Simulation summary

crystal	case	functional	remark	result
a-In–Ga–Zn–O with cation ratio In:Ga:Zn = 3:1:2	O atom (bonded to 1 In and 2 Zn at 1.88 to 2.04 Å), defect-free, melt-quenched sample 5	HSE06 on r²SCAN geometries	such values missed their lab check; a learned potential made the glass	nuclear quadrupole coupling constant C_Q of ¹⁷O 4.22 MHz
interstitial H in amorphous In-Ga-Zn oxide (In:Ga:Zn = 1:4:1)	174-atom sample no. 1	HISS	a learned potential made the glass; not checked against measurements	depth of the (+1/-1) level below the conduction band edge with each charge state at its most stable site and only the hydride counted at -1 0.09 eV; (+1/-1) charge transition level below the conduction band minimum, between the most stable site of each charge state 0.09 eV